Calculated properties

* Pb2 S1 Sb2 Te4 in #160: rVV10 conduction-band effective mass 0.25 mₑ
* Ag2 Hg1 Se4 Si1 in #31: TASK conduction-band effective mass 0.15 mₑ
* silver metaborate in #15: rVV10 conduction-band effective mass 0.66 mₑ
* Al1 O6 Pb2 Ta1 in #123: PBEsol (remark: doubtful) conduction-band effective mass 0.41 mₑ
* S4 Se3 Zn7 in #160: PBEsol conduction-band effective mass 0.14 mₑ
* Ge3 Ni2 O8 in #12: PBEsol (remark: doubtful) conduction-band effective mass 3.76 mₑ
* Pt3 S4 Se4 Zr1 in #156: rVV10 conduction-band effective mass 0.47 mₑ
* K2TeO4 in I-42m: LDA conduction-band effective mass 0.75 mₑ
* Br3 Cl1 S4 Ti2 in #1: HSE06+D3(BJ) conduction-band effective mass 2.31 mₑ
* Al1 B1 P1 Sb1 in #160: LDA conduction-band effective mass 0.30 mₑ
* LiAg3TiSe2S2 in Cmm2: r2SCAN (remark: doubtful) conduction-band effective mass 1.78 mₑ
* Cd1 Hg1 Te4 Zn2 in #82: PBEsol conduction-band effective mass 0.04 mₑ
* Br1 P1 Zn2 in #115: TASK conduction-band effective mass 0.35 mₑ
* Mg1 Pb2 S3 in #71: AM05 conduction-band effective mass 0.25 mₑ
* Cs2Na2OI2 in I4/mmm: HLE16 conduction-band effective mass 0.44 mₑ
* As1 B4 P1 Sb2 in #160: PBEsol conduction-band effective mass 0.32 mₑ
* Ag1 Cl6 Sn1 Tl1 in #149: r2SCAN conduction-band effective mass 1.16 mₑ
* Ag2 Li2 S4 Ti1 in #21: HSE12s+SOC conduction-band effective mass 0.75 mₑ
* Ge1 Sr1 Te2 in #166: WC conduction-band effective mass 0.19 mₑ
* Al5 P3 Se3 in #25: PBEsol (remark: doubtful) conduction-band effective mass 0.37 mₑ
* Se3 Sn2 Te1 Zn2 in #8: optPBE-vdW (remark: doubtful) conduction-band effective mass 0.24 mₑ
* O3 Pt2 S3 Si2 in #8: r2SCAN+rVV10 conduction-band effective mass 0.79 mₑ
* half-Heusler LiCaP: r2SCAN conduction-band effective mass 0.63 mₑ
* Ag2ZnSiS2Se2 in C2: r2SCAN conduction-band effective mass 0.18 mₑ